Calculated properties

Be3CdO4 in #6, (001) biaxial strain, ε = -1.5% by GGA-PBEsol => elastic strain energy 3.988 meV per atom, average in-plane stress (tensile positive) -4.358 GPa
ordered Si0.5Ge0.5 in #187, uniaxial strain ∥ [11-20]: -0.8% by PET-OMat-S (machine-learned potential) => elastic strain energy 0.636 meV per atom, σ (uniaxial, tension positive) -1.105 GPa
InGaPAs in #156, +2.4% biaxial strain in (0001), no Poisson relaxation by DFT-LDA => elastic strain energy 13.49 meV per atom, average in-plane stress (tensile positive) 3.642 GPa
MoN (molybdenum mononitride) in #194, uniaxially strained by +2.4% along [0001], zero transverse strain by GGA-PBEsol => elastic strain energy 13.51 meV per atom, σ (uniaxial, tension positive) 18.08 GPa
HfZrCSe in R3m, +2.4% biaxial strain in the (0001) plane, other dimensions held by GGA-PBE (remark: doubtful: it includes the strain energy of another functional's geometry) => elastic strain energy -4.550 meV per atom
HfSSe, 2D sheet, uniaxial strain of -1.6% parallel to the shortest primitive vector by DFT-LDA => elastic strain energy 2.841 meV per atom, uniaxial membrane stress (negative in compression) -1.318 N/m
half-Heusler DyPtBi, (001) biaxial strain, ε = +1% by PET-OMat-S (machine-learned potential) => elastic strain energy 2.241 meV per atom, average in-plane stress (tensile positive) 1.412 GPa
AgCu5Sn2 in #25, (001) biaxial strain, ε = +0.8% by PET-OMAD-S (machine-learned potential) => elastic strain energy 0.698 meV per atom, average in-plane stress (tensile positive) 0.930 GPa